{"compound": "Ba2HgPSb", "space_group": "P21/m", "system": "(010) surface, 11.7 Å film", "method": "HSE", "calculated energy gap [eV]": 1.08}
{"compound": "La2RuRhGe4", "space_group": "Pm", "method": "GGA-PBEsol", "near-Fermi-level density of states (DOS, window half-width ≈ 0.4 eV) [states/eV per atom]": 0.418}